Simulation summary

We ran rev-vdW-DF2//r2SCAN+rVV10 on MoCl5 adsorbed on a full inhibitor layer of octylphosphonic acid (bound by OctPO3H2 → OctPO3H2*; 4.5 per nm²), less one molecule per cell, on amorphous Al<sub>2</sub>O<sub>3</sub> with 7.2×10¹⁴ OH/cm² (surface cell area 1.11 nm²) (remark: not checked against measurements; one patch of a glass that a learned potential made; the reference layer relaxed to a lower form; the slab has a lower form) and found that its adsorption energy for molecular (undissociated) adsorption, negative if favorable is -0.91 eV.
When the reaction Ir(MeCp)(chd) → Ir(MeCp)* + chd (Ir(MeCp)(chd) = (1,3-cyclohexadiene)(methylcyclopentadienyl)iridium) on amorphous SiO<sub>2</sub> with 4.1×10¹⁴ OH/cm² (1.45 nm² surface unit cell, gas-phase pressure of 10 Pa) is calculated with transition-state theory on ωB97M-V//r2SCAN+rVV10 (remark: r2SCAN+rVV10 missed its lab check on sticking probabilities; one patch of a glass that a learned potential made; the adsorbed product is no minimum; the products lie above the transition state; the slab has a lower form; with estimated vibrations), the log10 of the net turnover frequency in s⁻¹ at 150 °C, neglecting competing reactions is -34.3, the log10 of the net turnover frequency in s⁻¹ at 250 °C, neglecting competing reactions is -27.0, the log10 of the net turnover frequency in s⁻¹ at 350 °C, neglecting competing reactions is -22.0 and the log10 of the net turnover frequency in s⁻¹ at 450 °C, neglecting competing reactions is -18.4.
We ran rev-vdW-DF2//r2SCAN+rVV10 on the reaction [C8H18O3P]* + MoCl5 → Cl* + [C8H18O3P]MoCl4* at a full inhibitor layer of octylphosphonic acid (bound by OctPO3H2 → PC8H18O3* + ½ H2; 5.4 per nm²), less one molecule per cell, on bare tungsten(110) (surface cell area 1.48 nm²) (remark: not checked against measurements; from a constrained structure, not a true saddle; the reference layer relaxed to a lower form) and found that its ΔE‡ relative to the separated reactants is -1.28 eV.
When the reaction [C2H5S]* + Mo(CO)6 → [C2H5S]Mo(CO)5* + CO at a full inhibitor layer of diethyl sulfide (bound by Et2S → C2H5S* + C2H5*; 2.2 per nm²), less one molecule per cell, on TiN(100) (clean surface) (surface cell area 1.78 nm²) is calculated with optB88-vdW//r2SCAN+rVV10 (remark: not checked against measurements), the ΔE, separated reactants → adsorbed products is -0.62 eV and the reaction energy from the separated reactants to the separated products is -0.57 eV.
We ran transition-state theory on r2SCAN+rVV10 on the reaction Hf(MeCp)2Me2 → Hf(MeCp)Me2* + MeCp* (Hf(MeCp)2Me2 = dimethylbis(methylcyclopentadienyl)hafnium) on bare molybdenum(110) (1.12 nm² surface unit cell, gas-phase pressure of 10 Pa) (remark: this method missed its lab check on sticking probabilities; a higher saddle may lie on the way; crowded by its periodic images; the adsorbed molecule has a nearly broken bond; the saddle covers only part of the step; the saddle may be that of another motion; with estimated vibrations) and found that its log10 of the net turnover frequency in s⁻¹ at 150 °C, neglecting competing reactions is 4.1, its log10 of the net turnover frequency in s⁻¹ at 250 °C, neglecting competing reactions is 4.1, its log10 of the net turnover frequency in s⁻¹ at 350 °C, neglecting competing reactions is 4.0 and its log10 of the net turnover frequency in s⁻¹ at 450 °C, neglecting competing reactions is 4.0.
When bis(acetylacetonato)dicarbonylruthenium adsorbed on wurtzite CoO(0001) with 5.7 bridging OH per nm² (a model of cobalt's native oxide) (1.40 nm² cell, gas at 10 Pa) is calculated with transition-state theory on optB88-vdW//r2SCAN+rVV10 (remark: not checked against measurements; a lower, reacted state exists; this method nearly closes the oxide's gap), the log10 θ<sub>eq</sub> of the intact molecule at 250 °C, neglecting reactions is -5.0.
We ran transition-state theory on r2SCAN+rVV10 on the reaction [C8H18O3P]* + Ru(tmm)(CO)3 → [C8H18O3P]Ru(tmm)(CO)2* + CO (Ru(tmm)(CO)3 = tricarbonyl(trimethylenemethane)ruthenium) at a full inhibitor layer of octylphosphonic acid (bound by OctPO3H2 → PC8H18O3* + ½ H2; 5.7 per nm²), less one molecule per cell, on bare ruthenium(0001) (1.57 nm² surface unit cell, gas-phase pressure of 10 Pa) (remark: not checked against measurements; from a constrained structure, not a true saddle; the final products' energy is unknown; the reference layer relaxed to a lower form; with estimated vibrations) and found that its log10 of the net turnover frequency in s⁻¹ at 150 °C, neglecting competing reactions is -51.4, its log10 of the net turnover frequency in s⁻¹ at 250 °C, neglecting competing reactions is -41.8 and its log10 of the net turnover frequency in s⁻¹ at 350 °C, neglecting competing reactions is -35.3.
When the reaction Si2Cl6 → Si2Cl5* + Cl* at a full inhibitor layer of aniline (bound by aniline → C6H6N* + ½ H2; 5.4 per nm²) on bare Cu(111) (1.48 nm² cell, gas at 10 Pa) is calculated with transition-state theory on r2SCAN+rVV10 (remark: not checked against measurements; a surface atom is drawn up, over an unknown barrier; from a constrained structure, not a true saddle; its electronic state is in doubt; with estimated vibrations), the log10 A (s⁻¹), reaction from the adsorbed state, 400 °C is 13.0 and the base-10 logarithm of the unimolecular rate constant from the adsorbed state in s⁻¹ at 400 °C is -18.9.
We ran RPBE//r2SCAN+rVV10 on the reaction O-H* + hexyne → O-(hexyne·H)* (hexyne = 3-hexyne) on disordered RuO2 layer on Ru(0001), with 3.8 OH per nm² (a model of ruthenium's native oxide) (1.57 nm² cell) (remark: r2SCAN+rVV10 missed its lab check on barriers; a structure isn't fully relaxed; its electronic state is in doubt; one patch of a glass that a learned potential made; other bonds change too; the path was followed in a higher electronic state) and found that its activation energy E<sub>a</sub> referenced to the adsorbed state is 1.23 eV, its ΔE‡ relative to the separated reactants is 1.91 eV and its highest barrier measured from an on-path minimum is 2.11 eV.
We ran transition-state theory on r2SCAN+rVV10 on the reaction N-H* + Ir(acac)3 → N-Ir(acac)2* + Hacac (Ir(acac)3 = tris(acetylacetonato)iridium) on amorphous Si<sub>3</sub>N<sub>4</sub> with 4.3×10¹⁴ cm⁻² NH<sub>2</sub> and 4.3×10¹⁴ cm⁻² NH (2.33 nm² surface unit cell, gas-phase pressure of 10 Pa) (remark: this method missed its lab check on sticking probabilities; its edge-sharing tetrahedra may be unusually reactive; one patch of a glass that a learned potential made; the slab has a lower form) and found that its log10 of the net turnover frequency in s⁻¹ at 150 °C, neglecting competing reactions is -12.4, its log10 of the net turnover frequency in s⁻¹ at 250 °C, neglecting competing reactions is -10.7, its log10 of the net turnover frequency in s⁻¹ at 350 °C, neglecting competing reactions is -9.5 and its log10 of the net turnover frequency in s⁻¹ at 450 °C, neglecting competing reactions is -8.6.
When the initial uptake of (cyclopentadienyl)tris(dimethylamido)hafnium with no inhibitor on Cu(100) (clean) vs. a-SiO<sub>2</sub> (4.1 OH nm⁻²) (partial pressure of the precursor: 10 Pa) is calculated with transition-state theory on r2SCAN+rVV10 (no better than guessing on published processes) (remark: this method missed its lab check on sticking probabilities; first steps on ideal surfaces, not a film's selectivity; one patch of a glass that a learned potential made; the slab has a lower form; this approach missed its lab check on selectivity; uptake on Cu(100) may be too high), the log10 of the ratio of the uptake rate on Cu(100) to that on SiO<sub>2</sub> at 150 °C is 0.0 and the log10 of the ratio of the uptake rate on Cu(100) to that on SiO<sub>2</sub> at 250 °C is -0.1.
We ran ωB97M-V//r2SCAN+rVV10 on the reaction Ru(C6H6)(chd·H)* + H2 → RuH(C6H6)* + chd·H2 on Si(100)-(2×1), with one H on each dimer atom, carrying the product of Si-H* + Ru(C6H6)(chd) → Si-Ru(C6H6)(chd·H)* (surface cell area 1.18 nm²) (remark: not checked against measurements; a higher saddle may lie on the way; a lower path may exist; the saddle covers only part of the step) and found that its activation energy E<sub>a</sub> referenced to the adsorbed state is 1.20 eV and its ΔE‡ relative to the separated reactants is 1.09 eV.
We ran transition-state theory on rev-vdW-DF2//r2SCAN+rVV10 on the reaction C4H11O3Si* + H2O → Si(nBu)(OH)3 + OH* at a full inhibitor layer of butyltrihydroxysilane (bound by Si(nBu)(OH)3 + OH* → SiC4H11O3* + H2O; 4.2 per nm²) on amorphous HfO<sub>2</sub> with 6.7×10¹⁴ OH/cm² (1.19 nm² surface unit cell, gas-phase pressure of 10 Pa) (remark: r2SCAN+rVV10 missed its lab check on layers' densities and losses; a higher saddle may lie on the way; a lower path may exist; one patch of a glass that a learned potential made; the loss may only thin the layer; the reference surface relaxed to a lower form) and found that its log10 of the net turnover frequency in s⁻¹ at 150 °C, neglecting competing reactions is -3.1, its log10 of the net turnover frequency in s⁻¹ at 250 °C, neglecting competing reactions is -1.7, its log10 of the net turnover frequency in s⁻¹ at 350 °C, neglecting competing reactions is -1.3 and its log10 of the net turnover frequency in s⁻¹ at 450 °C, neglecting competing reactions is -1.0.
We ran transition-state theory on r2SCAN+rVV10 on the reaction Ru(tmm)(CO)3 → Ru(tmm)(CO)2* + CO* (Ru(tmm)(CO)3 = tricarbonyl(trimethylenemethane)ruthenium) at a full inhibitor layer of butanethiol (bound by BuSH → C4H9S* + H*; 2.5 per nm²) on bare TiC(100) (1.21 nm² cell, gas at 10 Pa) (remark: not checked against measurements; an unconfirmed saddle; with estimated vibrations) and found that its Arrhenius parameter E<sub>a</sub> for the rate constant from the adsorbed state at 250 °C is 0.75 eV, its log10 A (s⁻¹), reaction from the adsorbed state, 250 °C is 10.7, its base-10 logarithm of the unimolecular rate constant from the adsorbed state in s⁻¹ at 250 °C is 3.5, its log10 of the back-reaction rate constant in s⁻¹ at 250 °C is 6.2 and its log10 of the forward turnover frequency in s⁻¹ at 250 °C, neglecting the reverse reaction is -4.9.
We ran optB88-vdW//r2SCAN+rVV10 on bis(ethylcyclopentadienyl)ruthenium adsorbed on θ-TaN(0001), with a full layer of NH in the places of the next N (0.89 nm² cell) (remark: not checked against measurements; a structure isn't fully relaxed; crowded by its periodic images; its electronic state is in doubt) and found that its adsorption energy for molecular (undissociated) adsorption, negative if favorable is -1.19 eV.
When the reaction [C6H5N]H* + Ru(EtCp)2 → [C6H5N]Ru(EtCp)* + EtCpH (Ru(EtCp)2 = bis(ethylcyclopentadienyl)ruthenium) at a full inhibitor layer of aniline (bound by aniline + OH* → C6H6N* + H2O; 2.7 per nm²), less one molecule per cell, on native oxide of molybdenum, modeled as amorphous MoO<sub>3</sub> with 4.1 OH per nm² (surface cell area 1.46 nm²) is calculated with r2SCAN+rVV10 (remark: one patch of a glass that a learned potential made), the H–C distance between the reacting atoms in the transition state is 1.37 Å, the Ru–N distance between the reacting atoms in the transition state is 2.17 Å, the N–H distance between the reacting atoms in the transition state is 1.29 Å, the transition-state Ru···C separation, minimum of 5 reacting pairs is 2.16 Å and the longest reacting Ru–C bond distance in the transition-state structure, of 5 is 3.19 Å.
When the reaction [C4H9S]* + Hf(NMe2)4 → NMe2* + [C4H9S]Hf(NMe2)3 (Hf(NMe2)4 = tetrakis(dimethylamido)hafnium) at a full inhibitor layer of butanethiol (bound by BuSH + OH* → C4H9S* + H2O; 5.5 per nm²) on OH-terminated wurtzite ZnO(0001) with a bridging hydroxyl density of 5.6 nm⁻² (surface cell area 1.44 nm²) is calculated with r2SCAN+rVV10 (remark: not checked against measurements; from a constrained structure, not a true saddle; the polar slab has an unscreened field), the ΔE‡ relative to the separated reactants is 5.99 eV and the activation energy E<sub>a</sub> referenced to the adsorbed state is 6.55 eV.